harmonic transition-state theory on rev-vdW-DF2 run on reaction AlCl3* → AlCl2* + Cl* on Al-terminated θ-CuAl2(001) precovered with 3.8 (Cp) per nm², periodic surface cell of 1.83 square nanometres (remark: this method missed its lab check on clean surfaces' barriers; the surface itself rearranges; the layer rearranges into a higher form than its reference, and a lower one may exist; the search may have missed a lower arrangement of the layer; any barrier to entering the layer is left out; only an estimate, as no saddle converged; may be too fast, as any rise to the separated fragments isn't counted) finished: log10 of the reaction probability per collision from the gas (300 °C, if the layer doesn't block it) = -6.5
r²SCAN+rVV10 run on tetragonal (P42/nmc) HfO2 with Ba on 6.25% of the cation sites and W on 6.25% of the cation sites, stress-free, one quasi-random Hf28Ba2W2O64 cell (remark: this method missed its lab check; the tetragonal cell is distorted, and is tetragonal only on average) finished: energy relative to the polar Pca21 phase = -5.5 meV per formula unit
r²SCAN run on iridium monosilicide (No. 62), point defect F_i, a further low-energy defect structure, 1 Si adjacent to the F atom, which lies 1.07 Å from the closest ideal Si site finished: vibrational energy ħω of F in the fixed host (lowest of three modes) = 31 meV, vibrational energy ħω of F in the fixed host (middle of three modes) = 46 meV, vibrational energy ħω of F in the fixed host (highest of three modes) = 66 meV
HSE06 run on interstitial oxygen near the 4H-SiC(11-20)/SiO2 interface, on the a-SiO2 side, 1.0 Å from interface 2, bonds to Si: 2 at charge +2, 2 at charge -2 (remark: one site in one model) finished: net spin moment (charge state 0) = 0.00 μB, length of the O atom's shortest bond, to C (charge state 0) = 1.428 Å, intrinsic atomic orbital (IAO) charge of the O atom (charge state 0) = -0.65 e
HSE06 run on V_O carrying 2 extra H atoms near the amorphous SiO2/orthorhombic Hf0.5Zr0.5O2(100) interface, in orthorhombic Hf0.5Zr0.5O2, 1.8 Å from interface 1 (remark: one site in one model; a metastable level; the passivant doesn't stay bonded at the defect; the defect moves or rebonds away from this site; a nearby site is lower; a lower state of another sort isn't counted; this method missed its lab check) finished: transition level above valence band of orthorhombic Hf0.5Zr0.5O2 (+4/+2) = 3.93 eV
rev-vdW-DF2 run on Al(CH3)2Cl adsorbed on the Br-precovered (7.7 nm⁻²), Al/Sc-terminated Al3Sc(111) surface, periodic surface cell of 1.16 square nanometres (remark: this method missed its lab check on clean surfaces; an adsorbed state may be short-lived; it binds differently on the clean surface) finished: change in adsorption energy from the clean surface (positive if weaker) = 0.94 eV
DD-PBE0 on HSE06 geometries run on hexagonal lanthanum(III) oxide, point defect Bi_La, charge +1, spin 1/2, about C3v symmetry, nucleus: La with 7 O at 2.37 to 2.77 Å, 4.67 Å from the atom with the most spin, mean of 3 alike (remark: this charge is never the stable one; the isotropic part lacks core polarization) finished: isotropic ¹³⁹La hyperfine coupling a = 11.3 MHz, axial ¹³⁹La hyperfine coupling b (A∥ = a + 2b) = 0.47 MHz
B3LYP-D4/C-PCM run on the second transition state in the aqueous cleavage of the Si-O bond of Si(OH)3-OH by HF, 4 further explicit waters, etchant at 1 mol/L, associative path; at this point: H transfer finished: Si-O distance (bond to the leaving group) = 1.798 Å, magnitude of the imaginary frequency = 482 cm-1
LAK on r²SCAN geometries run on amorphous In-Zn oxide (In:Zn = 5:1), O atom (bonded to 2 In and 1 Zn; 3.66 Å from the defect) at interstitial H (charge -1; as H on metal; nearest metals In at 1.9 Å, In at 1.9 Å, In at 3.1 Å, In at 3.3 Å and Zn at 3.4 Å) (remark: such values missed their lab check; a learned potential made the glass; usually not the lowest form at this charge) finished: quadrupole coupling C_Q of ¹⁷O = 4.29 MHz
r²SCAN+rVV10 run on 6-fold site of α-AlF3(01-12), ligand transfer F* + In(CH3)3 → CH3* + InF(CH3)2, which hands CH3 to a top Al atom (originally bonded to 6 F), in-plane supercell area: 1.92 nm2 finished: C-Al distance at the transition state (a bond that the reaction forms) = 2.48 Å, In-F distance at the transition state (a bond that the reaction forms) = 2.27 Å, In-C distance at the transition state (a bond that the reaction breaks) = 2.29 Å, F-Al distance at the transition state (a bond that the reaction breaks) = 1.76 Å, lower bound on the transition state's imaginary frequency = 163 cm-1
r²SCAN+rVV10 run on amorphous InGaZnO4 with 6.9 OH per nm², band of the Zn-C stretch of CH2 bonded to C and Zn (mixed with the Ga-O stretch of O bonded to Ga, In and Zn; one mode per cell) at the reacting site after the step O-H* + ZnEt2 → O-ZnEt* + C2H6, 1.2 nm² cell (remark: one small patch, and a learned potential made the glass; noisy force constants; the product may have lower forms) finished: Cartesian force constant between the bond's two atoms (along the bond) = 11.8 eV/Å², share of the named motion in the band = 48 %
HSE06 run on hafnium dioxide (No. 29), La_Hf–Mg_Hf center, ground-state structure at each charge state q (remark: not checked against measurements) finished: relaxation volume (charge -1, Fermi level at the valence band top) = 12.0 Å³, relaxation volume (charge -1, Fermi level at the conduction band bottom) = 10.6 Å³, slope of the formation energy with tensile biaxial strain in the (001) plane (charge -1, Fermi level at the valence band top) = -168 meV/%, slope of the formation energy with tensile strain under uniaxial stress along [100] (charge -1, Fermi level at the valence band top) = -47 meV/%
r²SCAN+rVV10//rev-vdW-DF2 run on the reaction Ni(tmeda)Cl2* → Ni(tmeda)Cl* + Cl* on Ni/Si-terminated NiSi(111) precovered with 2.6 N(CH3)2 per nm², 1.54 nm² cell, tmeda: tetramethylethylenediamine (remark: the same calculation in rev-vdW-DF2 missed its lab check on clean surfaces' barriers; the barrier may be too high, as the path starts above the reactants' lowest state; any barrier to entering the layer is left out; may be bound too weakly, as this method favours another spin) finished: energy of the transition state relative to the gas-phase reactant = -0.14 eV
r²SCAN run on Sn in hcp Ru at the symmetric tilt grain boundary with boundary plane (20-21) and rotation axis [1-210], A = 0.72 nm² per solute (remark: only its sign was checked against measurements; the host has moments that may be an artifact) finished: Rice-Wang change in the work of separation per solute atom (negative if embrittling) (solute at its most stable site on either fracture surface) = -1.73 eV, change in the work of separation per area (solute at its most stable site on either fracture surface) = -0.39 J/m²
CCSD(T)//ωB97X-D3(BJ) run on the gas-phase dissociative ionization e⁻ + Ti(allyl)Cl3 → TiCl3 + allyl⁺ + 2 e⁻ (remark: not checked against measurements; some of this molecule's thresholds have a large triples correction) finished: thermochemical threshold energy at 0 K = 10.12 eV
HSE06 on r²SCAN geometries run on In-Zn-O in the amorphous phase (In:Zn at. ratio 1:5), H atom (neighbours Zn at 1.75 Å (which has 2 O), Zn at 1.87 Å (3 O); nearest O at 2.94 and 3.02 Å) at an O vacancy holding one H (charge 0; as H on metal; the missing O was bonded to 1 In and 3 Zn; nearest metals Zn at 1.7 Å, Zn at 2.0 Å, Zn at 2.2 Å, In at 2.7 Å and Zn at 3.2 Å) (remark: a learned potential made the glass) finished: net s spin on the atom (in its PAW sphere) = 0.031 electrons
ωB97X-D3(BJ) run on gaseous Cr(CO)4(NCMe)⁻, doublet, rearranged, anion of: (acetonitrile)tetracarbonylchromium finished: Hirshfeld charge on the Cr atom = 0.20 e, Hirshfeld spin population on the Cr atom = 0.68
HSE06 on r²SCAN geometries run on amorphous multicomponent oxide with In, Ga and Zn cations in a mole ratio of 1:3:6, Ga atom (bonded to 4 O; 3.79 Å from the defect) at an O vacancy (charge +2; the missing O was bonded to 2 Ga and 1 Zn; nearest metals Ga at 1.8 Å, Zn at 1.9 Å, Ga at 2.7 Å, In at 3.1 Å and Zn at 3.1 Å) (remark: such values missed their lab check; a learned potential made the glass) finished: quadrupole coupling C_Q of ⁷¹Ga = -16.4 MHz
RPBE//rev-vdW-DF2 run on Al(CH3)3Cl adsorbate on Al/Cu-terminated η2-CuAl(001) slab (axes b < c < a) (remark: the same calculation in rev-vdW-DF2 missed its lab check) finished: formation energy (against Al(s), CH4(g), HCl(g) and H2(g)) = 0.38 eV
PBE0-D3(BJ) on r²SCAN+rVV10 geometries run on SrTiO3 in the amorphous state, reaction Sr-O + HF → Sr-F + H-O of one molecule with one Sr-O bond, for cleavage of one typical Sr–O bond of length 2.65 Å, Sr center bound to 7 O, departing O bound to 1 Ti and 3 Sr, angles at O of 101°, 116° and 125° to the bond (remark: a learned potential made the glass) finished: calculated gap of the cell at Γ (before the molecule comes) = 5.25 eV
HSE06 ΔSCF on r²SCAN+rVV10 geometries run on α-cristobalite SiO2(101) with 4.9 single silanols per nm², C atom (in C8H17N2Ni; bonded to 3 H and C; 3.1 Å above the adsorbate-free surface's top heavy atom; one of 4 alike) of the adsorbed product of the step O-H* + Ni(iPr-amd)2 → O-Ni(iPr-amd)* + HiPr-amd (iPr-amd = N,N'-diisopropylacetamidinato), coverage 0.61 per nm² (remark: its lab check passed, but had no case like this; the product may have lower forms) finished: core-level C 1s binding energy (from the vacuum level of the adsorbate-free surface, calibrated to one measured line) = 290.79 eV
r²SCAN+rVV10 run on otherwise clean Si0.25Ge0.75(001)-2×1, band of the Si-H stretch of SiH bonded to two Ge and Si (one mode per cell) at the reacting site before the step H* + H* → H2(g) (at neighbouring atoms of two dimers in one row (Si-H and Si-H)), slab model with a cell area of 2.5 nm² finished: harmonic wavenumber = 2163 cm-1, anharmonic wavenumber (Morse estimate) = 2084 cm-1, harmonic wavenumber with D in place of H = 1556 cm-1
ωB97M-V/SMD//B3LYP-D4 run on rupture of the Si–N bond of Si(NH2)(OH)2-NHSiH3 (a molecular model of silicon nitride) by the OH⁻ anion together with the N(CH3)4⁺ cation in water, with 3 extra water molecules treated explicitly, 1 mol L⁻¹ preassembled etchant, via an associative pathway (remark: this method missed its lab check; probably overstates the barrier, as another protonated group would leave first; ωB97M-V's Si-N barriers are far below those from measured etch rates) finished: Gibbs energy barrier at 25 °C (largest rise from the reactants or any minimum reached first) = 64.5 kJ/mol, log10 of the Eyring rate per bond in s⁻¹ (25 °C, 1 mol/L of preassociated etchant) = 1.5
harmonic transition-state theory on rev-vdW-DF2 run on I loss from adsorbed cyclo[C(CH3)CH(SiI2)CHCHCH] to give adsorbed cyclo[C(CH3)CH(SiI)CHCHCH] and adsorbed I on Sc/Si-terminated ScSi(010) (axes ordered c < a < b) (remark: this method missed its lab check on barriers) finished: log10 of the forward rate constant in s⁻¹ (200 °C) = 11.4, log10 of the forward rate constant in s⁻¹ (300 °C) = 11.7, log10 of the forward rate constant in s⁻¹ (400 °C) = 11.9